Q: What does rev-vdW-DF2 give for a parallel bilayer of GaSe in AbbA BccB stacking (sites lettered from the bottom, anions in capitals, doped by two symmetric gates, carriers at 300 K, atoms held fixed) (remark: not checked against measurements; rough if the carriers fill a light pocket)?
A: The Fermi level relative to the valence band maximum at a hole density of 3×10¹³ cm⁻² is 20 meV, the Fermi level relative to the valence band maximum at a hole density of 1×10¹³ cm⁻² is 54 meV, the Fermi level relative to the valence band maximum at a hole density of 0.3×10¹³ cm⁻² is 88 meV, the Fermi level (CBM set to zero) when doped with 0.3×10¹³ electrons per square centimetre is 68 meV, the Fermi level (CBM set to zero) when doped with 1×10¹³ electrons per square centimetre is 158 meV and the Fermi level (CBM set to zero) when doped with 3×10¹³ electrons per square centimetre is 303 meV.

Task: estimate the DFT-LDA result for an R-stacked bilayer of trigonal prismatic WS$_{2}$ with the top-layer anions directly above the bottom-layer metal atoms (planes listed from the bottom, A/B/C for anions, doped via symmetric top and back gates, Fermi-Dirac smearing of 300 K, atomic coordinates frozen) (remark: not checked against measurements; rough if the carriers fill a light pocket).
Answer: Fermi level relative to the valence band maximum at a hole density of 3×10¹³ cm⁻² -78 meV, Fermi level relative to the valence band maximum at a hole density of 1×10¹³ cm⁻² -13 meV, Fermi level relative to the valence band maximum at a hole density of 0.3×10¹³ cm⁻² 28 meV, Fermi level (CBM set to zero) when doped with 0.3×10¹³ electrons per square centimetre -78 meV, Fermi level (CBM set to zero) when doped with 1×10¹³ electrons per square centimetre -45 meV and Fermi level (CBM set to zero) when doped with 3×10¹³ electrons per square centimetre -10 meV

Q: What does rev-vdW-DF2 with spin-orbit coupling give for a 3-layer stack of InSe in AbbA BccB AbbA stacking (planes listed from the bottom, A/B/C for anions, doped via symmetric top and back gates, Fermi-Dirac smearing of 300 K, atomic coordinates frozen) (remark: not checked against measurements; rough if the carriers fill a light pocket)?
A: The Fermi level relative to the valence band maximum at a hole density of 3×10¹³ cm⁻² is 13 meV, the Fermi level relative to the valence band maximum at a hole density of 1×10¹³ cm⁻² is 49 meV, the Fermi level relative to the valence band maximum at a hole density of 0.3×10¹³ cm⁻² is 83 meV, the Fermi level (CBM set to zero) when doped with 0.3×10¹³ electrons per square centimetre is 69 meV, the Fermi level (CBM set to zero) when doped with 1×10¹³ electrons per square centimetre is 148 meV and the Fermi level (CBM set to zero) when doped with 3×10¹³ electrons per square centimetre is 411 meV.

Q: What does DFT-LDA give for monolayer WS$_{2}$ on monolayer MoS$_{2}$ in the antiparallel AbA BaB configuration (stacking listed bottom to top, anions in uppercase, strained to a common in-plane lattice constant, symmetric dual-gate doping, electronic temperature 300 K, fixed atomic positions) (remark: not checked against measurements; rough if the carriers fill a light pocket)?
A: The Fermi level relative to the valence band maximum at a hole density of 3×10¹³ cm⁻² is -75 meV, the Fermi level relative to the valence band maximum at a hole density of 1×10¹³ cm⁻² is -12 meV, the Fermi level relative to the valence band maximum at a hole density of 0.3×10¹³ cm⁻² is 29 meV, the Fermi level (CBM set to zero) when doped with 0.3×10¹³ electrons per square centimetre is -79 meV, the Fermi level (CBM set to zero) when doped with 1×10¹³ electrons per square centimetre is -45 meV and the Fermi level (CBM set to zero) when doped with 3×10¹³ electrons per square centimetre is -10 meV.

Q: What does DFT-LDA give for a 3-layer WSe$_{2}$ slab with the stacking sequence AbA BcB CaC (planes listed from the bottom, A/B/C for anions, doped via symmetric top and back gates, Fermi-Dirac smearing of 300 K, atomic coordinates frozen) (remark: not checked against measurements; rough if the carriers fill a light pocket)?
A: The Fermi level relative to the valence band maximum at a hole density of 3×10¹³ cm⁻² is -72 meV, the Fermi level relative to the valence band maximum at a hole density of 1×10¹³ cm⁻² is -11 meV, the Fermi level relative to the valence band maximum at a hole density of 0.3×10¹³ cm⁻² is 29 meV, the Fermi level (CBM set to zero) when doped with 0.3×10¹³ electrons per square centimetre is -63 meV, the Fermi level (CBM set to zero) when doped with 1×10¹³ electrons per square centimetre is -29 meV and the Fermi level (CBM set to zero) when doped with 3×10¹³ electrons per square centimetre is 7 meV.

Q: What does DFT-LDA give for a 4-layer stack of H-MoTe2 in AbA BcB AbA BcB stacking (planes listed from the bottom, A/B/C for anions, doped via symmetric top and back gates, Fermi-Dirac smearing of 300 K, atomic coordinates frozen) (remark: not checked against measurements; rough if the carriers fill a light pocket)?
A: The Fermi level relative to the valence band maximum at a hole density of 3×10¹³ cm⁻² is 20 meV, the Fermi level relative to the valence band maximum at a hole density of 1×10¹³ cm⁻² is 44 meV, the Fermi level relative to the valence band maximum at a hole density of 0.3×10¹³ cm⁻² is 74 meV, the Fermi level (CBM set to zero) when doped with 0.3×10¹³ electrons per square centimetre is -69 meV, the Fermi level (CBM set to zero) when doped with 1×10¹³ electrons per square centimetre is -35 meV and the Fermi level (CBM set to zero) when doped with 3×10¹³ electrons per square centimetre is -1 meV.

Q: What does DFT-LDA give for a 4-layer stack of MoSe2 in AbA BcB AbA BcB stacking (sites lettered from the bottom, anions in capitals, doped by two symmetric gates, carriers at 300 K, atoms held fixed) (remark: not checked against measurements; rough if the carriers fill a light pocket)?
A: The Fermi level relative to the valence band maximum at a hole density of 3×10¹³ cm⁻² is -62 meV, the Fermi level relative to the valence band maximum at a hole density of 1×10¹³ cm⁻² is -12 meV, the Fermi level relative to the valence band maximum at a hole density of 0.3×10¹³ cm⁻² is 28 meV, the Fermi level (CBM set to zero) when doped with 0.3×10¹³ electrons per square centimetre is -67 meV, the Fermi level (CBM set to zero) when doped with 1×10¹³ electrons per square centimetre is -34 meV and the Fermi level (CBM set to zero) when doped with 3×10¹³ electrons per square centimetre is 2 meV.

Q: What does rev-vdW-DF2 give for a 3-layer stack of BN in Ab Bc Ca stacking (planes listed from the bottom, A/B/C for anions, doped via symmetric top and back gates, Fermi-Dirac smearing of 300 K, atomic coordinates frozen) (remark: not checked against measurements; rough if the carriers fill a light pocket)?
A: The Fermi level relative to the valence band maximum at a hole density of 3×10¹³ cm⁻² is 0 meV, the Fermi level relative to the valence band maximum at a hole density of 1×10¹³ cm⁻² is 26 meV and the Fermi level relative to the valence band maximum at a hole density of 0.3×10¹³ cm⁻² is 54 meV.